Simulation summary

Pd₃Ge (Pm3̄m, #221), in the Pd₃Sn lattice by r2SCAN meta-GGA => mean distance to the nearest neighbour 2.829 Å, mean distance from the Ge site to its 12 nearest neighbours 2.829 Å
ordered SnS₀.₄Se₀.₆ (I4/mmm, #139), in the Pb₅S₂Se₃ lattice by r2SCAN meta-GGA => mean distance to the nearest neighbour 2.840 Å, mean distance from the Sn site to its 6 nearest neighbours 3.050 Å
tetragonal barium peroxide, +1.2% [001]/[110] shear strain by r2SCAN meta-GGA => mean distance to the nearest neighbour 1.883 Å, shortest distance from O to its first shell of neighbours 1.480 Å, longest distance from O to its first shell of neighbours 1.480 Å
YMo₅ (P4/mmm, #123), in the ScMo₅ lattice by r2SCAN meta-GGA => mean distance to the nearest neighbour 2.719 Å, mean distance from the Y site to its 14 nearest neighbours 3.074 Å
molybdenum diphosphide (MoP₂) (C2/m, #12), under biaxial strain of +3% in the (001) plane, other dimensions fixed by r2SCAN meta-GGA => mean distance to the nearest neighbour 2.436 Å, shortest distance from P to its first shell of neighbours 2.250 Å, longest distance from P to its first shell of neighbours 2.807 Å
Rb₂YScSe₄ (P2/m, #10), +2.4% uniaxial deformation along [001], cell otherwise fixed by r2SCAN meta-GGA => mean distance to the nearest neighbour 2.963 Å, shortest distance from Sc to its first shell of neighbours 2.785 Å, longest distance from Sc to its first shell of neighbours 2.789 Å
Na2InGaS4 (I-4), on the lattice of Na2InGaSe4 by r2SCAN meta-GGA => mean distance to the nearest neighbour 2.520 Å, mean distance from the S site to its 4 nearest neighbours 2.710 Å
YAgAs (P6̄m2, #187), in the YPdAs lattice by r2SCAN meta-GGA => mean distance to the nearest neighbour 2.681 Å, mean distance from the Ag site to its 3 nearest neighbours 2.458 Å
RuIn₃ (P4₂/mnm, #136), +1.2% [001]/[110] shear strain by r2SCAN meta-GGA => mean distance to the nearest neighbour 2.669 Å, shortest distance from Ru to its first shell of neighbours 2.652 Å, longest distance from Ru to its first shell of neighbours 3.099 Å
Y₃LuB₄ (Cm, #8), under biaxial strain of +1.6% in the (001) plane, other dimensions fixed by r2SCAN meta-GGA => mean distance to the nearest neighbour 2.165 Å, shortest distance from Y to its first shell of neighbours 2.616 Å, longest distance from Y to its first shell of neighbours 2.749 Å
Ti₂TaMoNb₂C₆ (C2, #5), under biaxial strain of -1.5% in the (001) plane, other dimensions fixed by r2SCAN meta-GGA => mean distance to the nearest neighbour 2.162 Å, shortest distance from Ti to its first shell of neighbours 2.149 Å, longest distance from Ti to its first shell of neighbours 2.189 Å
ordered Sn₀.₂Si₀.₃Ge₀.₅ (R3m, #160), +1.5% [0001]/[11̄00] shear strain by r2SCAN meta-GGA => mean distance to the nearest neighbour 2.442 Å, shortest distance from Ge to its first shell of neighbours 2.386 Å, longest distance from Ge to its first shell of neighbours 2.650 Å
In₃As₂ (R3̄m, #166), in the Sc₃As₂ lattice by r2SCAN meta-GGA => mean distance to the nearest neighbour 2.762 Å, mean distance from the In site to its first shell of neighbours 2.778 Å
AlB2N3 (Cmc21), +3% biaxial strain in the (001) plane, other dimensions held by r2SCAN meta-GGA => mean distance to the nearest neighbour 1.637 Å, shortest distance from B to its first shell of neighbours 1.585 Å, longest distance from B to its first shell of neighbours 1.690 Å
ordered Nb₀.₅Ta₀.₅Mo₂ (Cmmm, #65), +1.5% [100]/[001] shear strain by r2SCAN meta-GGA => mean distance to the nearest neighbour 2.746 Å, shortest distance from Mo to its first shell of neighbours 2.722 Å, longest distance from Mo to its first shell of neighbours 2.793 Å
Cs₂ZnF₄ (I4/mmm, #139), in the Fr₂ZnF₄ lattice by r2SCAN meta-GGA => mean distance to the nearest neighbour 2.328 Å, mean distance from the Cs site to its 9 nearest neighbours 3.087 Å